Computed values

LaPt7Sb2P2 (I4/mmm)
functional: DFT (r2SCAN)
Sb quadrupolar coupling constant CQ (absolute value): 236 MHz
highest Sb NQR frequency: 70.7 MHz
Vzz at the P nucleus: -3.85 ×10²¹ V/m²
(Vxx − Vyy)/Vzz at the P site: 0.00

C18H12CuN2O2 (P21/c, monoclinic)
functional: r²SCAN+rVV10
Cu quadrupolar coupling constant CQ (absolute value): 17.0 MHz
highest Cu NQR frequency: 9.21 MHz
Vzz at the O nucleus: 12.2 ×10²¹ V/m²
(Vxx − Vyy)/Vzz at the O site: 0.14
O quadrupolar coupling constant CQ (absolute value): 7.55 MHz
highest O NQR frequency: 2.25 MHz